DFT results

Compound & System & Theory & Remark & Result \\
\hline
single N atom inserted into amorphous W2C & one cell, maximum saddle on the easiest long-range path, surrounding W at 1.88, 1.96, 2.15, 2.16 Å, zero-point energy excluded & RPBE on rescaled r2SCAN geometries & not checked against measurements; the chain of hops may not join up in DFT; for H in metallic glasses such barriers are mostly above the measured ones; a learned potential made the glass & overall activation barrier per atom for permeation from N2 in the gas phase 1.76 eV \\
single He atom inserted into amorphous WN & mean over sampled cells, zero-point vibrations neglected & PBEsol on rescaled r2SCAN geometries & not checked against measurements; for H in metallic glasses such barriers are mostly above the measured ones; a learned potential made the glass & permeation barrier per He atom with respect to He gas 3.71 eV; diffusion barrier 2.98 eV \\
an extra N atom in amorphous Ir45Ta55 & in one cell, at the highest saddle of the easiest endless path, with nearby atoms Ta 1.93, Ir 1.97, Ta 2.16, Ta 2.22 Å away, without zero-point energy & r2SCAN meta-GGA & not checked against measurements; for H in metallic glasses such barriers are mostly above the measured ones; a learned potential made the glass & overall activation barrier per atom for permeation from N2 in the gas phase 0.48 eV; diffusion barrier 3.20 eV \\
an extra Cl atom in amorphous Ta75Si25 & in one cell, at the highest saddle of the easiest endless path, with nearby atoms Ta 2.33, Ta 2.34, Ta 2.40, Ta 2.41, Ta 2.95 Å away, without zero-point energy & PBEsol on rescaled r2SCAN geometries & not checked against measurements; for H in metallic glasses such barriers are mostly above the measured ones; a learned potential made the glass & overall activation barrier per atom for permeation from Cl2 in the gas phase 2.49 eV \\
single Ar atom inserted into amorphous Ru50Ta50 & mean over sampled cells, zero-point vibrations neglected & r2SCAN meta-GGA & not checked against measurements; the chain of hops may not join up in DFT; for H in metallic glasses such barriers are mostly above the measured ones; a learned potential made the glass & permeation barrier per Ar atom with respect to Ar gas 9.06 eV \\
single O atom inserted into amorphous Zr41Si11N48 & without zero-point correction, top of the lowest-barrier long-range migration path in one cell, zirconium neighbors at 2.01, 2.04 and 2.14 Å & PBEsol on rescaled r2SCAN geometries & not checked against measurements; for H in metallic glasses such barriers are mostly above the measured ones; a learned potential made the glass & activation energy for permeation per atom relative to triplet O2 gas -2.21 eV \\
an extra Cl atom in amorphous TiSi & in one cell, at the highest saddle of the easiest endless path, with nearby atoms Ti 2.22, Ti 2.43, Si 2.53, Ti 2.75 Å away, without zero-point energy & RPBE on rescaled r2SCAN geometries & not checked against measurements; a saddle's energy may be too low, if the glass itself settled; an unconverged hop may be higher; for H in metallic glasses such barriers are mostly above the measured ones; a learned potential made the glass & overall activation barrier per atom for permeation from Cl2 in the gas phase 2.09 eV \\
single F atom inserted into amorphous Ti42C17N41 & without zero-point correction, top of the lowest-barrier long-range migration path in one cell, titanium neighbors at 1.99, 2.03 and 2.50 Å & RPBE on rescaled r2SCAN geometries & not checked against measurements; a cell of the glass isn't fully settled; the settled glass's own saddles weren't calculated, which makes the barrier unsure; for H in metallic glasses such barriers are mostly above the measured ones; a learned potential made the glass & overall activation barrier per atom for permeation from F2 in the gas phase -1.07 eV \\
single N atom inserted into amorphous Mo2C & without zero-point correction, top of the lowest-barrier long-range migration path in one cell, molybdenum neighbors at 1.87, 1.98 and 2.05 Å & RPBE on rescaled r2SCAN geometries & not checked against measurements; a saddle's energy may be too low, if the glass itself settled; for H in metallic glasses such barriers are mostly above the measured ones; a learned potential made the glass & overall activation barrier per atom for permeation from N2 in the gas phase 1.79 eV \\
single Cl atom inserted into amorphous Ta4N & mean over sampled cells, zero-point vibrations neglected & RPBE on rescaled r2SCAN geometries & not checked against measurements; for H in metallic glasses such barriers are mostly above the measured ones; a learned potential made the glass & overall activation barrier per atom for permeation from Cl2 in the gas phase 2.82 eV \\
single C atom inserted into amorphous Ta75Si25 & in one cell, at the highest saddle of the easiest endless path, with nearby atoms Si 1.95, Ta 2.04, Ta 2.06, Ta 2.16, Ta 2.46 Å away, without zero-point energy & PBEsol on rescaled r2SCAN geometries & not checked against measurements; for H in metallic glasses such barriers are mostly above the measured ones; a learned potential made the glass & activation energy for carbon permeation per atom, relative to diamond 1.15 eV; diffusion barrier 2.63 eV \\
single C atom inserted into amorphous Mo2C & mean over sampled cells, zero-point vibrations neglected & PBEsol on rescaled r2SCAN geometries & not checked against measurements; exchange with the host's own atoms wasn't searched, and may be easier; for H in metallic glasses such barriers are mostly above the measured ones; a learned potential made the glass & activation energy for carbon permeation per atom, relative to diamond 2.28 eV \\
single B atom inserted into amorphous TaN & one cell, migration-limiting saddle on the easiest endless route, neighbours N 1.39 Å, Ta 2.13 Å, Ta 2.33 Å, Ta 2.36 Å, zero-point energy not included & PBEsol on rescaled r2SCAN geometries & not checked against measurements; for H in metallic glasses such barriers are mostly above the measured ones; a learned potential made the glass & activation energy for B permeation per atom, with respect to α-rhombohedral B 2.20 eV \\
single F atom inserted into amorphous Al60Ti40 & single cell, highest saddle of the easiest percolating path, neighbours Al 1.91, Al 1.99, Ti 2.09 Å, no ZPE & RPBE on rescaled r2SCAN geometries & not checked against measurements; for H in metallic glasses such barriers are mostly above the measured ones; a learned potential made the glass & overall activation barrier per atom for permeation from F2 in the gas phase -1.74 eV; diffusion barrier 1.37 eV \\
single S atom inserted into amorphous WN & mean over sampled cells, zero-point vibrations neglected & r2SCAN meta-GGA & not checked against measurements; an unconverged hop may be higher; for H in metallic glasses such barriers are mostly above the measured ones; a learned potential made the glass & activation energy for permeation per atom relative to triplet S2 gas 3.97 eV \\
single N atom inserted into amorphous TaC & one cell, migration-limiting saddle on the easiest endless route, neighbours C 1.46 Å, Ta 1.93 Å, Ta 1.96 Å, Ta 2.46 Å, zero-point energy not included & r2SCAN meta-GGA & not checked against measurements; for H in metallic glasses such barriers are mostly above the measured ones; a learned potential made the glass & overall activation barrier per atom for permeation from N2 in the gas phase 2.02 eV \\
an extra F atom in amorphous W64B20N16 & mean over cells, without zero-point energy & r2SCAN meta-GGA & not checked against measurements; one hop may have a higher saddle; a cell of the glass isn't fully settled; the settled glass's own saddles weren't calculated, which makes the barrier unsure; an unconverged hop may be higher; leaves out a cell with no converged saddle; for H in metallic glasses such barriers are mostly above the measured ones; a learned potential made the glass & overall activation barrier per atom for permeation from F2 in the gas phase 0.54 eV \\
single Cl atom inserted into amorphous Ta50C25N25 & in one cell, at the highest saddle of the easiest endless path, with nearby atoms Ta 2.29, Ta 2.32, C 2.40, Ta 2.41, C 2.54, C 2.59, N 2.59, C 2.62 Å away, without zero-point energy & r2SCAN meta-GGA & not checked against measurements; for H in metallic glasses such barriers are mostly above the measured ones; a learned potential made the glass & overall activation barrier per atom for permeation from Cl2 in the gas phase 4.40 eV \\
single H atom inserted into amorphous W36Si14N50 & in one cell, at the highest saddle of the easiest endless path, with nearby atoms Si 1.63, W 1.76, N 2.09 Å away, without zero-point energy & r2SCAN meta-GGA & not checked against measurements; for H in metallic glasses such barriers are mostly above the measured ones; a learned potential made the glass & overall activation barrier per atom for permeation from H2 in the gas phase 1.26 eV; diffusion barrier 1.64 eV \\
single F atom inserted into amorphous Ir45Ta55 & one cell, maximum saddle on the easiest long-range path, surrounding Ta at 2.06, 2.07, 2.10, 2.43 Å, zero-point energy excluded & r2SCAN meta-GGA & not checked against measurements; the search's rougher settings may have chosen the wrong site or path; an unconverged hop may be higher; for H in metallic glasses such barriers are mostly above the measured ones; a learned potential made the glass & overall activation barrier per atom for permeation from F2 in the gas phase -0.80 eV \\